{"formula": "Al2LaO6Ti", "sg": "P-3m1, trigonal", "case": "lattice parameters set to LaLuAl2O6 values", "xc": "PBEsol+DMFT", "max. long-lived d moment (PM state) [μ_B]": 0.992, "highest instantaneous on-site magnetic moment of the d electrons [μ_B]": 1.294}
{"formula": "Ti2Nb3CrN6", "sg": "P3m1", "xc": "PBEsol+DMFT", "max. long-lived d moment (PM state) [μ_B]": 2.052, "highest instantaneous on-site magnetic moment of the d electrons [μ_B]": 2.537}
{"formula": "O5PdS2", "sg": "C2/c, monoclinic", "case": "(010) plane strained biaxially by +1.2%", "xc": "PBEsol+DMFT", "max. long-lived d moment (PM state) [μ_B]": 0.000, "highest instantaneous on-site magnetic moment of the d electrons [μ_B]": 0.793}
{"formula": "CrOF2", "sg": "P4/mmm", "xc": "PBEsol+DMFT", "remark": "not the ground state", "max. long-lived d moment (PM state) [μ_B]": 1.912, "highest instantaneous on-site magnetic moment of the d electrons [μ_B]": 2.320}
{"formula": "Ca2SrCuO4", "sg": "Cmmm", "case": "on the lattice of Ca2CdCuO4", "xc": "PBEsol+DMFT", "max. long-lived d moment (PM state) [μ_B]": 0.157, "highest instantaneous on-site magnetic moment of the d electrons [μ_B]": 0.754, "quasiparticle mass renormalization": 1.501}
{"formula": "CoPt4", "sg": "I4/mmm", "case": "+1.6% biaxial strain in the (001) plane, other dimensions held", "xc": "PBEsol+DMFT", "max. long-lived d moment (PM state) [μ_B]": 1.472, "highest instantaneous on-site magnetic moment of the d electrons [μ_B]": 1.854, "quasiparticle mass renormalization": 2.231}
{"formula": "Pt3Fe2Ni2", "sg": "Imm2", "case": "at 15 GPa", "xc": "PBEsol+DMFT", "max. long-lived d moment (PM state) [μ_B]": 2.124, "highest instantaneous on-site magnetic moment of the d electrons [μ_B]": 2.547}
{"formula": "Al3Co6MoTa2", "sg": "P4/mmm, tetragonal", "xc": "PBEsol+DMFT", "max. long-lived d moment (PM state) [μ_B]": 0.174, "highest instantaneous on-site magnetic moment of the d electrons [μ_B]": 1.763, "quasiparticle mass renormalization": 1.304}
{"formula": "GeMnSe4", "sg": "C2/m, monoclinic", "case": "lattice parameters set to MnGeS4 values", "xc": "PBEsol+DMFT", "max. long-lived d moment (PM state) [μ_B]": 3.223, "highest instantaneous on-site magnetic moment of the d electrons [μ_B]": 3.467}
{"formula": "1T-Te2Ti", "sg": "P-3m1, trigonal", "case": "(11-20) plane strained biaxially by -2%", "xc": "PBEsol+DMFT", "max. long-lived d moment (PM state) [μ_B]": 0.105, "highest instantaneous on-site magnetic moment of the d electrons [μ_B]": 1.554, "quasiparticle mass renormalization": 1.152}
{"formula": "NbO4W", "sg": "I41md, tetragonal", "case": "lattice parameters set to WVO4 values", "xc": "PBEsol+DMFT", "max. long-lived d moment (PM state) [μ_B]": 0.028, "highest instantaneous on-site magnetic moment of the d electrons [μ_B]": 1.435, "quasiparticle mass renormalization": 1.039}
{"formula": "Fe4GaPt4", "sg": "I4/mmm, tetragonal", "xc": "PBEsol+DMFT", "max. long-lived d moment (PM state) [μ_B]": 2.508, "highest instantaneous on-site magnetic moment of the d electrons [μ_B]": 2.753}
{"formula": "PdSe2", "sg": "Pa-3, cubic", "xc": "PBEsol+DMFT", "max. long-lived d moment (PM state) [μ_B]": 0.079, "highest instantaneous on-site magnetic moment of the d electrons [μ_B]": 0.894, "quasiparticle mass renormalization": 1.090}
{"formula": "CuFe3", "sg": "P4/mmm, tetragonal", "case": "lattice parameters set to Fe3Ir values", "xc": "PBEsol+DMFT", "max. long-lived d moment (PM state) [μ_B]": 2.305, "highest instantaneous on-site magnetic moment of the d electrons [μ_B]": 2.624}
{"formula": "Cl6Cu2Mo", "sg": "R3, rhombohedral", "xc": "PBEsol+DMFT", "max. long-lived d moment (PM state) [μ_B]": 1.895, "highest instantaneous on-site magnetic moment of the d electrons [μ_B]": 2.444}
{"formula": "Co3CuAl4", "sg": "P4/mmm", "xc": "PBEsol+DMFT", "max. long-lived d moment (PM state) [μ_B]": 0.168, "highest instantaneous on-site magnetic moment of the d electrons [μ_B]": 1.315, "quasiparticle mass renormalization": 1.358}
{"formula": "Ti4SiC2N3", "sg": "R3m", "xc": "PBEsol+DMFT", "max. long-lived d moment (PM state) [μ_B]": 0.204, "highest instantaneous on-site magnetic moment of the d electrons [μ_B]": 1.511, "quasiparticle mass renormalization": 1.193}
{"formula": "Al5FeHf", "sg": "P4/mmm, tetragonal", "xc": "PBEsol+DMFT", "max. long-lived d moment (PM state) [μ_B]": 0.182, "highest instantaneous on-site magnetic moment of the d electrons [μ_B]": 1.634, "quasiparticle mass renormalization": 1.181}
{"formula": "MnCo4In3", "sg": "R-3m", "xc": "PBEsol+DMFT", "max. long-lived d moment (PM state) [μ_B]": 3.589, "highest instantaneous on-site magnetic moment of the d electrons [μ_B]": 3.739}
{"formula": "Rh", "sg": "Fm-3m, cubic", "case": "+1% uniaxial strain parallel to [110]", "xc": "PBEsol+DMFT", "max. long-lived d moment (PM state) [μ_B]": 0.134, "highest instantaneous on-site magnetic moment of the d electrons [μ_B]": 1.326, "quasiparticle mass renormalization": 1.232}
{"formula": "BCo2", "sg": "I4/mcm, tetragonal", "case": "+2.4% biaxial strain parallel to (001), zero out-of-plane strain", "xc": "PBEsol+DMFT", "max. long-lived d moment (PM state) [μ_B]": 0.471, "highest instantaneous on-site magnetic moment of the d electrons [μ_B]": 1.505, "quasiparticle mass renormalization": 1.815}
{"formula": "AlNi6Te2", "sg": "I4mm, tetragonal", "xc": "PBEsol+DMFT", "max. long-lived d moment (PM state) [μ_B]": 0.124, "highest instantaneous on-site magnetic moment of the d electrons [μ_B]": 1.004, "quasiparticle mass renormalization": 1.453}
{"formula": "Cr6Ta7", "sg": "R-3m, rhombohedral", "xc": "PBEsol+DMFT", "max. long-lived d moment (PM state) [μ_B]": 0.206, "highest instantaneous on-site magnetic moment of the d electrons [μ_B]": 2.003, "quasiparticle mass renormalization": 1.170}
{"formula": "CoFeMn2Ni2", "sg": "P3m1, trigonal", "case": "sheared by +1.5% between the [11-20] and [1-100] axes", "xc": "PBEsol+DMFT", "max. long-lived d moment (PM state) [μ_B]": 3.468, "highest instantaneous on-site magnetic moment of the d electrons [μ_B]": 3.640}
{"formula": "Al3Co4Pt", "sg": "P4mm, tetragonal", "xc": "PBEsol+DMFT", "max. long-lived d moment (PM state) [μ_B]": 1.195, "highest instantaneous on-site magnetic moment of the d electrons [μ_B]": 1.724, "quasiparticle mass renormalization": 3.235}
{"formula": "Co4Ni5Pt", "sg": "Amm2, orthorhombic", "case": "sheared by +5.4% between the [100] and [001] axes", "xc": "PBEsol+DMFT", "max. long-lived d moment (PM state) [μ_B]": 1.151, "highest instantaneous on-site magnetic moment of the d electrons [μ_B]": 1.719, "quasiparticle mass renormalization": 2.551}
{"formula": "C4NV4W", "sg": "R-3m, rhombohedral", "case": "lattice parameters set to Ti4WC4N values", "xc": "PBEsol+DMFT", "max. long-lived d moment (PM state) [μ_B]": 0.283, "highest instantaneous on-site magnetic moment of the d electrons [μ_B]": 1.793, "quasiparticle mass renormalization": 1.275}
{"formula": "Mn5Pd", "sg": "Pmmm, orthorhombic", "xc": "PBEsol+DMFT", "max. long-lived d moment (PM state) [μ_B]": 0.905, "highest instantaneous on-site magnetic moment of the d electrons [μ_B]": 2.269, "quasiparticle mass renormalization": 1.795}
{"formula": "FeNi4Pt", "sg": "Cmmm, orthorhombic", "case": "(100) plane strained biaxially by +1.5%", "xc": "PBEsol+DMFT", "max. long-lived d moment (PM state) [μ_B]": 2.660, "highest instantaneous on-site magnetic moment of the d electrons [μ_B]": 2.852}
{"formula": "Co5Mn2Pt", "sg": "P4mm, tetragonal", "case": "(110) plane strained biaxially by +2%", "xc": "PBEsol+DMFT", "max. long-lived d moment (PM state) [μ_B]": 3.544, "highest instantaneous on-site magnetic moment of the d electrons [μ_B]": 3.709}
{"formula": "Fe5Co3", "sg": "I4/mmm", "xc": "PBEsol+DMFT", "max. long-lived d moment (PM state) [μ_B]": 2.266, "highest instantaneous on-site magnetic moment of the d electrons [μ_B]": 2.593}
{"formula": "Pd2AgSb", "sg": "P4/mmm", "xc": "PBEsol+DMFT", "max. long-lived d moment (PM state) [μ_B]": 0.009, "highest instantaneous on-site magnetic moment of the d electrons [μ_B]": 0.636, "quasiparticle mass renormalization": 1.016}